Computed values

| Crystal | Space group | Case | Method | Result |
|---|---|---|---|---|
| Ba2CaMoO6 | I4/m | - | r²SCAN | formation energy per atom -3.0 eV per atom |
| C15 CaAl2 | - | - | RPBE | N adsorption energy (RPBE) -1.11 eV |
| tetragonal As1 Au1 | P4_2/mmc | - | r²SCAN | elastic shear modulus 14 GPa; Young's modulus of elasticity 41 GPa |
| InAl2As3 | Cc | - | G0W0 with the Wannier-Mott model (from r2SCAN) | G0W0-BSE energy of the first direct exciton 2.24 eV |
| hexagonal C2 Hg1 P1 S2 Ta4 | P-6m2 | - | r²SCAN | formation energy per atom -0.9 eV per atom |
| hexagonal C8 Cs1 P4 Se8 Ta16 | P-6m2 | - | r²SCAN | magnetic moment 0.0 μB/atom |
| hexagonal C2 Mo1 Ta1 | P6_3/mmc | - | GGA-PBEsol | bulk modulus B_0 352 GPa |
| tetragonal In2 Zr1 (001) surface | I4_1/amd | slab: large | r²SCAN | H adsorption energy (r2SCAN) 0.05 eV; N adsorption energy (r2SCAN) -1.02 eV; E_ads(H) − E_ads(N) (r2SCAN) 1.07 eV |
| orthorhombic S4 Ta6 Tl1 | Pmc2_1 | - | r²SCAN | bulk modulus B_0 61 GPa |
| AgMgBeAlTe4 | P3m1 | - | r2SCAN+rVV10 | elastic shear modulus 17 GPa; Young's modulus of elasticity 45 GPa |
| monoclinic In4 Sr5 | C2/m | - | r²SCAN | mean atomic volume 38 Å3/atom |
| ScAu2Ga | Amm2 | (001) surface, slab: large | the study of adsorption in BEEF-vdW (on RPBE's structures) | Bayesian error estimate σ for the adsorption energy of hydrogen (BEEF-vdW) 0.13 eV; Bayesian error estimate σ for the adsorption energy of sulfur (BEEF-vdW) 0.21 eV; BEEF-vdW ensemble standard deviation of E_ads(H) − E_ads(S) 0.25 eV |